Q: What does OFR2 give for tetragonal Pt$_3$Al [P4/mbm, tetragonal]?
A: The DOS near E$_F$ (about ±0.4 eV) is 0.535 states/eV per atom.

Q: What does r²SCAN give for a neutral zinc vacancy in monoclinic Cu$_3$Zn [C2/m, monoclinic] (32-atom simulation cell)?
A: The DOS near E$_F$ (about ±0.4 eV) is 0.267 states/eV per atom.

Task: estimate the r²SCAN result for a neutral tantalum vacancy in tetragonal HfTaV$_2$Ge$_2$ [P4mm, tetragonal] (24-atom simulation cell).
Answer: DOS near E$_F$ (about ±0.4 eV) 0.511 states/eV per atom

Task: estimate the r²SCAN result for nickel at the iron position in tetragonal Y$_2$FeZnC [P4/mmm, tetragonal] (substituted fraction x = 1/6).
Answer: DOS near E$_F$ (about ±0.4 eV) 0.453 states/eV per atom

Task: estimate the GGA-PBEsol result for neutral interstitial silver in tetragonal SrAgCuGe$_2$ [I-4m2, tetragonal] (25-atom simulation cell).
Answer: DOS near E$_F$ (about ±0.4 eV) 0.305 states/eV per atom

Task: estimate the r²SCAN result for a neutral nitrogen vacancy (site 2 of 3) in monoclinic In$_5$AlN$_3$As$_3$ [Cm, monoclinic] (36-atom simulation cell).
Answer: DOS near E$_F$ (about ±0.4 eV) 0.104 states/eV per atom

Task: estimate the GGA-PBEsol result for a neutral C interstitial in YNi3AlB [P6/mmm] (36-atom cell).
Answer: DOS near E$_F$ (about ±0.4 eV) 0.574 states/eV per atom

Task: estimate the GGA-PBEsol result for titanium at the niobium position in hexagonal Nb$_3$S$_4$ [P6$_3$/m, hexagonal] (substituted fraction x = 1/12).
Answer: DOS near E$_F$ (about ±0.4 eV) 0.414 states/eV per atom

Task: estimate the OFR2 result for antimony at the platinum position in L12 Pt$_3$In [Pm-3m, cubic] (substituted fraction x = 1/24).
Answer: DOS near E$_F$ (about ±0.4 eV) 0.473 states/eV per atom

Q: What does HSE12s give for a neutral Si-on-Pd antisite in Ca2Pd2Si [Fdd2] (30-atom cell)?
A: The DOS near E$_F$ (about ±0.4 eV) is 0.277 states/eV per atom.

Q: What does optB88-vdW give for rhombohedral Sc$_3$BiC [R-3m, rhombohedral]?
A: The DOS near E$_F$ (about ±0.4 eV) is 0.713 states/eV per atom.

Q: What does r²SCAN-L give for neutral hydrogen at an interstitial site in cubic La$_3$ScO [Pm-3m, cubic] (35-atom simulation cell)?
A: The DOS near E$_F$ (about ±0.4 eV) is 1.013 states/eV per atom.

Q: What does GGA-PBEsol give for a neutral Al vacancy in V7Al [Cmmm] (32-atom cell)?
A: The DOS near E$_F$ (about ±0.4 eV) is 1.264 states/eV per atom.

Q: What does HSE give for monoclinic CaY$_2$Cu$_2$Al$_7$ [C2/m, monoclinic]?
A: The DOS near E$_F$ (about ±0.4 eV) is 0.322 states/eV per atom.

Task: estimate the WC result for trigonal CoNiCuAl$_2$ [P3m1, trigonal].
Answer: DOS near E$_F$ (about ±0.4 eV) 0.600 states/eV per atom

Q: What does LDA give for a neutral gallium vacancy (next to 2 Ga, 5 Hf and 2 Zr) in monoclinic ordered Hf$_{0.5}$Zr$_{0.5}$Ga [C2, monoclinic] (32-atom simulation cell)?
A: The DOS near E$_F$ (about ±0.4 eV) is 0.687 states/eV per atom.

Q: What does HSE give for Bi substituting for As (site 4 of 4) in Zr7As4 [P-1] (1 in 16)?
A: The DOS near E$_F$ (about ±0.4 eV) is 0.494 states/eV per atom.

Task: estimate the OFR2 result for tetragonal Mg$_4$LaGa$_3$ [P4/mmm, tetragonal].
Answer: DOS near E$_F$ (about ±0.4 eV) 0.346 states/eV per atom

Task: estimate the rSCAN result for rhombohedral HfAs [R3m, rhombohedral].
Answer: DOS near E$_F$ (about ±0.4 eV) 0.266 states/eV per atom

Q: What does GGA-PBEsol give for tetragonal ZrTi$_2$TaGe$_2$ [P4mm, tetragonal]?
A: The DOS near E$_F$ (about ±0.4 eV) is 0.690 states/eV per atom, the shear modulus (VRH average) is 72.23 GPa, the Young's modulus E in the Hill approximation is 188.0 GPa, the c$_{11}$ is 208.9 GPa, the c$_{12}$ is 153.9 GPa and the c$_{13}$ is 96.72 GPa.

Task: estimate the GGA-PBEsol result for a neutral aluminum vacancy (10-fold site) in hexagonal Ba$_3$Al$_5$ [P6$_3$/mmc, hexagonal] (32-atom simulation cell).
Answer: DOS near E$_F$ (about ±0.4 eV) 0.536 states/eV per atom

Task: estimate the r²SCAN result for gallium at the calcium position in tetragonal Ca$_2$Ru$_2$O$_7$ [I4$_1$/amd, tetragonal] (substituted fraction x = 1/8).
Answer: DOS near E$_F$ (about ±0.4 eV) 0.535 states/eV per atom

Q: What does rev-vdW-DF2 give for gold at the silver position in hexagonal Pt$_3$Ag [P-6m2, hexagonal] (substituted fraction x = 1/9)?
A: The DOS near E$_F$ (about ±0.4 eV) is 1.150 states/eV per atom.

Task: estimate the r²SCAN result for cadmium at the nickel position (site 2 of 2) in rhombohedral MgNi$_2$SbO$_6$ [R3, rhombohedral] (substituted fraction x = 1/8).
Answer: DOS near E$_F$ (about ±0.4 eV) 0.173 states/eV per atom, spin polarization near the Fermi level 99.35 %, total spin moment per cell 10 Bohr magnetons and largest single-site spin moment (m$_{max}$) 1.539 Bohr magnetons

Task: estimate the LAK result for tetragonal Nb$_2$MoSi$_2$ [P4/mbm, tetragonal].
Answer: DOS near E$_F$ (about ±0.4 eV) 0.548 states/eV per atom

Task: estimate the LDA result for aluminum at the tin position (6-fold site) in orthorhombic CuCo$_2$Sn$_2$ [Pmma, orthorhombic] (x_Al = 25%).
Answer: DOS near E$_F$ (about ±0.4 eV) 0.775 states/eV per atom, spin polarization near the Fermi level -5.54 %, total spin moment per cell 0.614 Bohr magnetons and largest single-site spin moment (m$_{max}$) 0.178 Bohr magnetons

Task: estimate the r²SCAN+SOC result for silver at the gold position in tetragonal ZrAu [P4/mmm, tetragonal] (substituted fraction x = 1/16).
Answer: DOS near E$_F$ (about ±0.4 eV) 0.951 states/eV per atom

Task: estimate the LDA result for Co9B2Si4 [I-42m].
Answer: DOS near E$_F$ (about ±0.4 eV) 0.857 states/eV per atom, spin polarization near the Fermi level -19.61 % and largest single-site spin moment (m$_{max}$) 0.392 Bohr magnetons

Q: What does GGA-PBEsol give for tetragonal Sc$_2$IrAg [P4/mmm, tetragonal]?
A: The DOS near E$_F$ (about ±0.4 eV) is 0.624 states/eV per atom.

Task: estimate the r²SCAN result for tetragonal CaIr$_4$Si$_2$ [P4$_2$/mnm, tetragonal].
Answer: DOS near E$_F$ (about ±0.4 eV) 0.579 states/eV per atom

Task: estimate the GGA-PBEsol result for monoclinic LaZr$_2$CrN$_4$ [P2$_1$/m, monoclinic].
Answer: DOS near E$_F$ (about ±0.4 eV) 0.466 states/eV per atom

Task: estimate the r²SCAN result for hexagonal ZrNbRuC [P-6m2, hexagonal].
Answer: DOS near E$_F$ (about ±0.4 eV) 0.600 states/eV per atom